Relaxed structures from a DFT study of N on P's site at the P core of the 90° Shockley partial in InP (F-43m)

They can include metastable forms and reference structures, such as a clean host or a free molecule. Learned potentials proposed many of the starting structures, and made any amorphous part.

The defect in the dipole's cell (In288NP287, charge +2), relaxed in r2SCAN:
576
Lattice="20.4103 -20.5032 0.021 22.9027 20.5032 -0.0398 0 0 16.707" pbc="T T T"
P 11.416 -10.68 0.02
P 21.138 -7.263 0.002
P 28.324 -7.238 -0.002
In 8.957 -6.382 0.012
In 23.548 -6.399 0
In 30.726 -6.385 0.017
P 37.687 -3.921 0.022
P 8.867 -3.814 0.008
P 23.695 -3.838 -0.005
P 30.844 -3.809 -0.003
In 3.961 -2.993 0.004
In 18.928 -2.994 -0.001
P 19.326 -0.452 0.004
In 1.099 0.426 0.004
In 8.257 0.434 0.02
P 36.898 2.937 -0.005
P 22.059 2.988 -0.011
In 17.369 3.9 -0.013
In 24.483 3.864 -0.014
P 31.886 6.34 0.043
P 17.424 6.442 0.002
P 24.594 6.418 -0.007
In 34.307 7.239 -0.01
In 19.826 7.28 -0.007
In 27.018 7.261 -0.001
P 12.649 9.812 -0.014
P 19.835 9.831 0.004
P 27.053 9.823 -0.006
In 15.042 10.651 0.033
In 22.234 10.691 -0.01
In 29.476 10.668 0.009
P 22.18 13.249 -0.014
P 29.447 13.238 -0.015
In 17.394 14.039 0.006
In 24.585 14.097 -0.021
In 19.632 17.494 -0.021
P 3.534 -0.451 0.06
In 14.643 0.635 0.134
In 31.875 3.763 0.114
P 15.004 13.199 0.096
In 33.228 -2.872 0.344
N 33.998 -0.647 0.909
P 35.661 -0.631 1.586
In 11.915 0.661 1.592
P 30.163 -0.531 1.945
In 12.665 -6.331 2.039
P 12.733 -3.737 1.95
In 25.392 0.445 1.994
P 11.427 3.112 2.006
In 6.763 3.898 2.024
In 9.062 7.303 2.029
P 17.633 -17.511 2.092
In 20.039 -16.649 2.097
P 19.915 -14.096 2.094
P 27.09 -14.063 2.074
In 15.035 -13.271 2.099
In 22.317 -13.238 2.091
P 15.038 -10.691 2.094
P 22.288 -10.683 2.088
P 29.45 -10.665 2.078
In 31.858 -9.878 2.086
In 10.212 -9.79 2.115
In 17.465 -9.831 2.096
In 24.686 -9.818 2.088
P 17.519 -7.261 2.1
P 24.726 -7.264 2.083
P 31.837 -7.342 2.09
P 10.227 -7.198 2.101
In 19.947 -6.41 2.092
In 27.126 -6.418 2.081
P 27.239 -3.862 2.068
P 5.223 -3.829 2.104
P 20.1 -3.847 2.096
In 29.641 -3.057 2.076
In 36.464 -3.061 2.084
In 7.645 -2.952 2.131
In 15.253 -2.977 2.061
In 22.528 -2.971 2.08
P 15.776 -0.449 2.141
P 22.943 -0.429 2.058
In 4.778 0.431 2.113
In 18.209 0.44 2.099
In 40.831 0.442 2.051
P 4.407 2.976 2.074
P 18.477 2.987 2.083
P 25.703 2.991 2.06
In 35.569 3.735 2.066
In 28.161 3.819 2.064
In 20.889 3.855 2.08
In 13.801 3.99 2.073
P 35.512 6.323 2.066
P 20.993 6.41 2.085
P 28.24 6.385 2.08
P 13.84 6.509 2.082
In 30.681 7.212 2.138
In 16.251 7.288 2.095
In 23.4 7.278 2.083
P 16.243 9.829 2.116
P 23.432 9.837 2.082
P 30.705 9.797 2.098
In 18.639 10.672 2.095
In 25.845 10.689 2.082
P 18.586 13.222 2.099
P 25.81 13.253 2.072
In 20.972 14.09 2.079
In 28.227 14.108 2.075
P 20.837 16.645 2.064
In 23.224 17.509 2.052
P 22.837 20.055 2.05
In 34.204 -6.489 2.205
P 7.263 -0.397 2.21
P 33.093 2.806 2.205
P 34.128 -3.941 2.417
In 32.564 0.281 2.389
P 12.213 -0.428 3.923
In 36.935 0.399 3.9
P 39.489 -0.43 4.033
In 28.924 0.414 3.985
In 11.592 -2.947 4.104
P 26.512 -0.439 4.102
P 14.911 2.998 4.137
P 36.838 2.956 4.14
In 39.28 3.82 4.127
In 10.289 3.986 4.128
P 10.259 6.511 4.124
P 24.441 16.646 4.144
In 19.615 17.545 4.123
P 21.238 -17.522 4.182
In 23.629 -16.654 4.182
P 16.274 -14.118 4.18
P 23.508 -14.105 4.18
In 18.693 -13.255 4.18
In 25.896 -13.244 4.174
P 11.42 -10.697 4.195
P 18.678 -10.693 4.178
P 25.855 -10.697 4.175
In 28.248 -9.862 4.171
In 13.833 -9.787 4.175
In 21.091 -9.833 4.176
P 21.146 -7.273 4.173
P 28.248 -7.325 4.175
P 13.862 -7.197 4.156
In 30.659 -6.586 4.192
In 16.312 -6.378 4.182
In 23.552 -6.402 4.17
In 9.021 -6.289 4.195
P 30.645 -4.068 4.167
P 37.674 -3.869 4.174
P 16.427 -3.806 4.188
P 23.701 -3.844 4.161
P 9.043 -3.673 4.196
In 3.941 -3.004 4.185
In 18.901 -2.975 4.175
In 26.109 -2.979 4.153
P 3.56 -0.454 4.168
P 19.315 -0.432 4.213
In 1.138 0.431 4.151
In 14.651 0.448 4.243
In 21.77 0.437 4.163
P 29.371 2.936 4.162
P 22.073 2.987 4.16
P 7.91 3.126 4.155
In 17.316 3.852 4.174
In 24.499 3.854 4.15
P 31.895 6.282 4.226
P 17.401 6.405 4.184
P 24.609 6.415 4.163
In 34.307 7.215 4.164
In 12.658 7.323 4.174
In 19.804 7.259 4.175
In 27.032 7.268 4.165
P 19.826 9.812 4.179
P 27.075 9.838 4.165
P 12.64 9.854 4.175
In 15.046 10.653 4.205
In 22.224 10.679 4.172
In 29.5 10.703 4.177
P 15.008 13.195 4.25
P 22.174 13.237 4.166
P 29.501 13.29 4.16
In 17.38 14.077 4.175
In 24.577 14.089 4.159
In 8.246 0.618 4.342
In 31.881 3.68 4.304
In 32.924 -3.118 4.529
P 32.313 -0.628 5.054
In 10.945 0.636 5.837
P 30.24 -0.628 5.913
P 36.136 -0.5 6.136
In 40.781 0.427 6.126
P 20.112 -3.847 6.249
In 29.594 -3.109 6.232
In 22.54 -2.975 6.249
P 22.964 -0.435 6.237
In 25.393 0.451 6.215
P 25.695 2.997 6.242
P 11.427 3.093 6.206
In 20.893 3.847 6.249
In 28.141 3.836 6.231
P 13.831 6.442 6.246
In 9.062 7.297 6.231
P 25.803 13.238 6.246
In 20.963 14.103 6.244
In 28.219 14.086 6.246
P 20.819 16.662 6.215
In 23.211 17.522 6.222
P 22.833 20.071 6.182
P 17.599 -17.522 6.259
In 20.017 -16.666 6.265
P 19.902 -14.109 6.27
P 27.086 -14.061 6.275
In 22.307 -13.251 6.27
In 15.072 -13.235 6.269
P 15.055 -10.666 6.258
P 22.278 -10.693 6.268
P 29.448 -10.668 6.263
In 31.851 -9.863 6.294
In 10.216 -9.795 6.283
In 17.48 -9.821 6.264
In 24.675 -9.826 6.26
P 17.533 -7.258 6.255
P 24.71 -7.273 6.263
P 31.842 -7.328 6.304
P 10.229 -7.202 6.282
In 19.958 -6.406 6.258
In 27.111 -6.44 6.264
In 12.668 -6.327 6.266
P 5.205 -3.855 6.267
P 27.2 -3.887 6.258
P 12.736 -3.729 6.27
In 7.623 -2.975 6.272
In 36.505 -3.044 6.275
In 15.246 -2.927 6.3
P 7.06 -0.453 6.325
In 4.652 0.436 6.276
In 18.11 0.44 6.304
P 4.392 2.985 6.255
P 18.479 2.983 6.259
In 35.633 3.829 6.273
In 6.754 3.901 6.282
In 13.843 3.898 6.251
P 20.997 6.405 6.259
P 28.237 6.396 6.255
P 35.558 6.391 6.254
In 30.678 7.219 6.29
In 16.231 7.276 6.273
In 23.405 7.268 6.252
P 16.233 9.823 6.293
P 23.432 9.828 6.257
P 30.706 9.802 6.265
In 18.631 10.668 6.261
In 25.846 10.676 6.254
P 18.58 13.22 6.254
In 34.235 -6.523 6.377
P 15.637 -0.381 6.416
P 33.221 2.912 6.437
P 34.193 -3.988 6.512
In 33.851 0.435 6.813
P 10.529 -0.476 8.098
P 26.663 -0.432 8.248
In 29.166 0.426 8.177
In 37.367 0.409 8.169
In 28.272 -9.807 8.348
P 13.896 -7.24 8.329
In 16.337 -6.405 8.348
P 16.486 -3.846 8.34
P 23.7 -3.834 8.344
In 11.276 -2.958 8.273
In 18.936 -2.988 8.344
In 26.11 -2.957 8.34
P 19.367 -0.451 8.328
P 39.751 -0.454 8.283
In 1.108 0.422 8.341
In 21.781 0.441 8.311
P 36.879 2.937 8.346
P 7.932 2.995 8.343
P 22.076 2.99 8.337
P 29.398 2.968 8.307
P 15.009 3.113 8.346
In 39.293 3.849 8.325
In 10.28 3.932 8.322
In 24.498 3.861 8.332
P 24.603 6.415 8.343
P 10.253 6.466 8.312
In 34.311 7.235 8.348
In 12.655 7.273 8.338
In 19.834 7.297 8.347
In 27.028 7.252 8.348
P 12.647 9.808 8.344
P 27.054 9.815 8.346
In 22.235 10.7 8.343
P 29.441 13.221 8.34
P 22.176 13.258 8.335
In 24.583 14.103 8.332
P 24.449 16.662 8.312
In 19.636 17.494 8.322
P 21.22 -17.527 8.355
In 23.61 -16.658 8.364
P 16.282 -14.096 8.363
P 23.51 -14.101 8.357
In 18.701 -13.242 8.362
In 25.888 -13.198 8.351
P 11.419 -10.683 8.377
P 18.676 -10.679 8.358
P 25.872 -10.651 8.35
In 13.844 -9.815 8.353
In 21.09 -9.824 8.356
P 21.139 -7.262 8.354
P 28.301 -7.256 8.355
In 8.949 -6.4 8.375
In 23.548 -6.396 8.352
In 30.699 -6.419 8.378
P 30.779 -3.854 8.364
P 37.69 -3.925 8.353
P 8.854 -3.837 8.379
In 3.959 -2.991 8.362
P 3.559 -0.444 8.397
In 8.162 0.435 8.441
In 17.385 3.923 8.351
P 31.889 6.341 8.394
P 17.437 6.464 8.359
P 19.836 9.846 8.353
In 15.042 10.643 8.392
In 29.479 10.651 8.359
In 17.39 14.034 8.35
In 31.874 3.763 8.472
P 15.004 13.186 8.452
In 14.55 0.603 8.552
In 33.181 -3.085 8.663
P 33.929 -0.616 9.263
In 12.062 0.605 9.821
P 36.005 -0.628 10.093
P 12.759 -3.736 10.289
In 25.396 0.444 10.332
P 17.625 -17.51 10.446
P 19.914 -14.099 10.448
P 27.079 -14.054 10.425
In 22.317 -13.242 10.447
P 15.038 -10.694 10.448
P 22.285 -10.685 10.442
P 29.445 -10.663 10.432
In 31.855 -9.88 10.443
In 17.465 -9.831 10.449
In 24.682 -9.819 10.443
P 24.719 -7.264 10.439
P 31.843 -7.346 10.447
In 19.946 -6.408 10.444
In 27.118 -6.415 10.439
In 12.673 -6.322 10.387
P 27.228 -3.859 10.43
P 20.1 -3.844 10.445
In 22.528 -2.969 10.429
In 15.285 -2.936 10.408
P 30.069 -0.5 10.368
P 22.949 -0.428 10.4
In 18.289 0.434 10.444
In 40.846 0.445 10.403
P 4.385 2.973 10.427
P 11.43 3.043 10.38
P 18.512 2.99 10.432
P 25.711 2.99 10.412
In 35.549 3.714 10.438
In 28.17 3.815 10.423
In 6.736 3.908 10.402
In 20.909 3.861 10.43
In 13.788 3.962 10.403
P 35.51 6.31 10.426
P 21.005 6.417 10.434
P 28.245 6.381 10.435
P 13.842 6.489 10.439
In 9.054 7.305 10.39
In 23.409 7.281 10.433
P 23.434 9.84 10.432
In 18.637 10.672 10.447
In 25.847 10.689 10.432
P 18.584 13.221 10.449
P 25.807 13.253 10.424
In 20.97 14.091 10.432
In 28.225 14.106 10.429
P 20.837 16.647 10.413
In 23.224 17.51 10.405
P 22.854 20.059 10.401
In 20.035 -16.653 10.45
In 15.032 -13.275 10.453
In 10.216 -9.788 10.472
P 17.519 -7.261 10.451
P 10.234 -7.197 10.458
P 5.217 -3.832 10.46
In 36.509 -3.139 10.458
In 29.627 -3.039 10.455
In 7.636 -2.939 10.499
P 15.915 -0.445 10.456
In 4.761 0.429 10.493
In 30.685 7.208 10.494
In 16.247 7.287 10.451
P 16.241 9.829 10.48
P 30.709 9.795 10.454
In 34.223 -6.524 10.587
P 7.216 -0.396 10.626
P 33.042 2.874 10.622
P 34.16 -3.989 10.791
In 32.372 0.408 11.041
P 12.337 -0.437 12.191
In 11.635 -2.902 12.438
P 39.541 -0.437 12.419
In 28.822 0.427 12.384
In 37.047 0.428 12.355
P 21.23 -17.524 12.539
In 23.623 -16.659 12.542
P 16.276 -14.112 12.537
P 23.507 -14.107 12.536
In 18.696 -13.253 12.535
In 25.895 -13.242 12.531
P 18.677 -10.691 12.532
P 25.854 -10.693 12.53
In 28.246 -9.857 12.524
In 13.834 -9.787 12.528
In 21.09 -9.833 12.531
P 21.139 -7.273 12.529
P 28.248 -7.32 12.529
P 13.863 -7.198 12.506
In 30.66 -6.58 12.541
In 16.312 -6.378 12.534
In 23.544 -6.404 12.526
In 9.028 -6.261 12.545
P 30.645 -4.061 12.53
P 16.433 -3.808 12.539
P 23.684 -3.846 12.519
P 9.065 -3.648 12.549
In 3.935 -3.001 12.541
In 18.903 -2.972 12.528
In 26.09 -2.985 12.514
P 3.544 -0.454 12.548
P 26.436 -0.438 12.481
In 1.128 0.429 12.523
In 14.724 0.412 12.521
In 21.8 0.439 12.523
P 29.357 2.94 12.541
P 14.93 2.979 12.467
P 22.084 2.989 12.516
P 36.847 2.968 12.513
P 7.875 3.104 12.499
In 17.319 3.847 12.507
In 39.289 3.831 12.49
In 24.507 3.856 12.505
In 10.253 3.966 12.461
P 17.41 6.401 12.532
P 24.613 6.417 12.516
P 10.255 6.5 12.473
In 34.309 7.215 12.523
In 12.651 7.315 12.519
In 19.809 7.259 12.523
In 27.036 7.271 12.518
P 12.64 9.849 12.529
P 19.827 9.813 12.531
P 27.078 9.842 12.517
In 22.224 10.679 12.523
In 29.502 10.713 12.528
P 22.173 13.237 12.519
P 29.508 13.298 12.511
In 17.393 14.048 12.544
In 24.575 14.089 12.512
P 24.435 16.646 12.5
In 19.637 17.53 12.491
P 11.421 -10.698 12.551
P 37.706 -3.903 12.555
P 19.363 -0.437 12.574
P 31.885 6.311 12.613
In 15.046 10.647 12.575
P 15.015 13.188 12.643
In 8.346 0.589 12.738
In 31.863 3.721 12.726
In 32.924 -3.105 12.876
P 32.249 -0.631 13.561
In 10.86 0.62 13.946
P 30.149 -0.636 14.301
P 36.105 -0.521 14.515
In 40.779 0.425 14.524
P 11.429 3.055 14.517
In 13.805 3.895 14.535
P 17.607 -17.522 14.619
In 20.022 -16.664 14.625
P 19.904 -14.107 14.626
P 27.087 -14.057 14.631
In 22.309 -13.251 14.625
In 15.065 -13.242 14.626
P 15.05 -10.67 14.613
P 22.278 -10.693 14.623
P 29.454 -10.658 14.614
In 31.857 -9.851 14.642
In 10.215 -9.786 14.634
In 17.476 -9.824 14.619
In 24.675 -9.829 14.617
P 17.527 -7.26 14.611
P 24.707 -7.277 14.618
P 10.23 -7.195 14.629
In 19.952 -6.409 14.616
In 27.107 -6.446 14.62
In 12.669 -6.325 14.615
P 5.206 -3.856 14.617
P 27.185 -3.896 14.615
P 20.101 -3.849 14.61
P 12.739 -3.734 14.617
In 29.577 -3.127 14.603
In 36.53 -3.058 14.636
In 22.528 -2.977 14.611
In 7.614 -2.945 14.612
In 15.242 -2.947 14.649
P 22.939 -0.436 14.622
In 18.141 0.437 14.646
In 25.354 0.46 14.603
P 4.39 2.982 14.615
P 18.475 2.981 14.605
P 25.684 3.002 14.608
In 20.891 3.846 14.6
In 28.128 3.846 14.603
In 35.624 3.808 14.649
In 6.752 3.901 14.607
P 13.835 6.439 14.588
P 20.996 6.403 14.61
P 28.23 6.406 14.617
P 35.55 6.374 14.611
In 9.063 7.304 14.571
In 16.233 7.267 14.617
In 23.403 7.267 14.603
P 23.432 9.826 14.609
P 30.701 9.822 14.625
In 18.637 10.658 14.62
In 25.845 10.676 14.605
P 18.59 13.208 14.626
P 25.803 13.238 14.597
In 20.969 14.097 14.605
In 28.219 14.089 14.594
P 20.827 16.656 14.586
In 23.216 17.52 14.586
P 22.825 20.069 14.559
P 31.852 -7.313 14.652
P 7.03 -0.444 14.692
P 15.663 -0.4 14.737
In 4.647 0.428 14.663
In 30.664 7.245 14.664
P 16.24 9.812 14.654
In 34.23 -6.469 14.75
P 33.231 2.831 14.845
P 34.187 -3.91 14.9
In 33.85 0.323 15.391
P 10.704 -0.422 16.371
In 29.134 0.422 16.534
In 11.292 -2.936 16.619
P 26.642 -0.432 16.617
In 37.293 0.39 16.572
In 10.287 3.94 16.596
P 21.228 -17.522 16.715
In 23.62 -16.653 16.717
P 16.283 -14.095 16.717
P 23.517 -14.096 16.714
In 18.701 -13.24 16.715
In 25.897 -13.194 16.705
P 18.676 -10.678 16.712
P 25.884 -10.645 16.706
In 13.841 -9.813 16.708
In 21.09 -9.824 16.71
In 28.284 -9.794 16.7
P 13.89 -7.237 16.685
In 16.333 -6.41 16.706
P 16.477 -3.847 16.703
In 26.102 -2.959 16.697
P 39.694 -0.457 16.663
In 21.751 0.441 16.692
P 7.948 2.991 16.673
P 29.394 2.965 16.667
P 14.948 3.14 16.682
In 39.305 3.85 16.68
P 10.258 6.472 16.653
In 12.659 7.277 16.674
P 24.454 16.656 16.67
